Computed values

With DFT (PBEsol), we obtain for CoRh (11-20) [P-6m2, #187] (film 7.9 angstroms in thickness) a surface energy of 2.74 J/m².

Calculations on Cu₃Pt (111) [Pm-3m, #221] (film 6.5 angstroms in thickness) with WC (remark: doubtful: it includes the strain energy of another functional's geometry) yield a surface energy of 1.81 J/m².

With AM05, we obtain for rutile O₂W (100) [P4₂/mnm, #136] (film 7.5 angstroms in thickness) a surface energy of 1.74 J/m².

With DFT (PBE), we obtain for the (10-10) surface of NiAs-type CrSb [P63/mmc] (6.8 Å film) (remark: doubtful: it includes the strain energy of another functional's geometry) a surface energy of 0.91 J/m².

Calculations on ordered Hf₀.₅Ti₀.₅O₂ (100) [Pmn2₁, #31] (film 5.8 angstroms in thickness) with DFT (PBEsol) yield a surface energy of 0.41 J/m².

With DFT (PBEsol), we obtain for ordered Hf₀.₅Ti₀.₅Si (010) [P2₁/m, #11] (film 7.4 angstroms in thickness) a surface energy of 2.12 J/m².

With DFT (PBEsol), we obtain for alpha-C₂N₃Rb (100) (film 8.6 angstroms in thickness) a surface energy of 0.17 J/m².

With DFT (PBEsol), we obtain for fcc Ti (111) (film 14.2 angstroms in thickness) (remark: doubtful: it includes the strain energy of another functional's geometry) a surface energy of 1.99 J/m². When Ti (phase not stated) is measured, the mean surface energy is 1.7 J/m² (high temperature, printed temperature unit doubtful).

With DFT (LDA), we obtain for ordered K₀.₆Na₀.₄Cl (100) [Immm, #71] (film 8.3 angstroms in thickness) (remark: doubtful: it includes the strain energy of another functional's geometry) a surface energy of 0.43 J/m².

Calculations on the (11-20) surface of InGaP2 [P3m1] (8.1 Å film) with PET-OMAD-S (machine-learned potential) yield a surface energy of 0.64 J/m².

Calculations on ordered AlP₀.₅As₀.₅ (100) [P-4m2, #115] (film 17.9 angstroms in thickness) with PBE+D3 (remark: doubtful: it includes the strain energy of another functional's geometry) yield a surface energy of 0.98 J/m².

Calculations on CGeSi₂ (10-10) [P6₃mc, #186] (film 8.8 angstroms in thickness) with SevenNet-0 (machine-learned potential) yield a surface energy of 0.45 J/m².

Calculations on PdPtW (100) [Imm2, #44] (film 6.9 angstroms in thickness) with EAM (force field) yield a surface energy of 2.31 J/m².

Calculations on ordered ZnS₀.₅Se₀.₅ (11-20) [R3m, #160] (film 3.9 angstroms in thickness) with DFT (PBEsol) yield a surface energy of 0.36 J/m².

With DFT (r2SCAN), we obtain for L21 AlNbRu₂ (110) (film 8.7 angstroms in thickness) (remark: doubtful: it includes the strain energy of another functional's geometry) a surface energy of 2.77 J/m².

With DFT (PBEsol), we obtain for rhombohedral NiS (11-20) (film 18.8 angstroms in thickness) a surface energy of 0.81 J/m².

Calculations on OSeTh (100) [P4/nmm, #129] (film 10.0 angstroms in thickness) with DFT (PBEsol) yield a surface energy of 1.15 J/m².

With PET-OMAD-S (machine-learned potential), we obtain for C54 Si₂Ti (100) [Fddd, #70] (film 3.6 angstroms in thickness) a surface energy of 2.15 J/m².

With DFT (r2SCAN), we obtain for B1 SSr (110) (film 12.7 angstroms in thickness) a surface energy of 0.92 J/m².

Calculations on wurtzite CdTe (11-20) (film 11.7 angstroms in thickness) with DFT (PBE) yield a surface energy of 0.17 J/m².

Calculations on the (11-20) surface of Cd2SSe [P3m1] (4.2 Å film) with DFT (PBEsol) yield a surface energy of 0.30 J/m².

Calculations on Cu₅Pt (100) [C2/m, #12] (film 20.9 angstroms in thickness) with MEAM (force field) yield a surface energy of 1.26 J/m².

Calculations on Ni₂Si (110) [Fm-3m, #225] (film 5.6 angstroms in thickness) with DFT (r2SCAN) (remark: doubtful: it includes the strain energy of another functional's geometry) yield a surface energy of 1.72 J/m².

Calculations on MoTi (100) [Cmmm, #65] (film 11.1 angstroms in thickness) with DFT (LDA) (remark: doubtful: it includes the strain energy of another functional's geometry) yield a surface energy of 2.85 J/m².

With DFT (PBE), we obtain for CoGePtSi (010) [Pmc2₁, #26] (film 6.0 angstroms in thickness) (remark: doubtful: it includes the strain energy of another functional's geometry) a surface energy of 1.68 J/m².

Calculations on the (010) surface of Ti2N2O [Cmc21] (12.0 Å film) with DFT (PBEsol) yield a surface energy of 1.42 J/m².

Calculations on FeMn (110) [P4/mmm, #123] (film 8.6 angstroms in thickness) with DFT (PBEsol) (remark: doubtful) yield a surface energy of 3.87 J/m².

Calculations on Pb₃S₂Se (11-20) [P-3m1, #164] (film 6.3 angstroms in thickness) with PW91 (remark: doubtful: it includes the strain energy of another functional's geometry) yield a surface energy of 0.51 J/m².

Calculations on 9R-SZn (11-20) [R3m, #160] (film 7.5 angstroms in thickness) with PET-OMat-S (machine-learned potential) yield a surface energy of 0.38 J/m².

Calculations on C₅HfSi₄ (100) [I-4, #82] (film 7.1 angstroms in thickness) with DFT (PBE) (remark: doubtful: it includes the strain energy of another functional's geometry) yield a surface energy of 3.33 J/m².

Calculations on β-N₄Si₃ (0001) [P6₃/m, #176] (film 4.4 angstroms in thickness) with r2SCAN+D3(BJ) (remark: doubtful: it includes the strain energy of another functional's geometry) yield a surface energy of 3.35 J/m². Measurements on N4Si3 (phase not stated) find a mean surface energy of 1.8 J/m² (clean powder surface).

With DFT (PBEsol), we obtain for ordered W₀.₇₅Mo₀.₂₅ (0001) [R-3m, #166] (film 5.5 angstroms in thickness) (remark: doubtful: it includes the strain energy of another functional's geometry) a surface energy of 3.72 J/m².